r2SCANh gives Ca5MgSe6 [Cm] (remark: doubtful: it includes the strain energy of another functional's geometry) an energy of mixing from MgSe and CaSe in the F-43m structure of 14.09 meV/atom.
PBEsol+D3(BJ) predicts that Ca3MgSe4 [P-43m] has an energy of mixing from MgSe and CaSe in the F-43m structure of 20.55 meV/atom.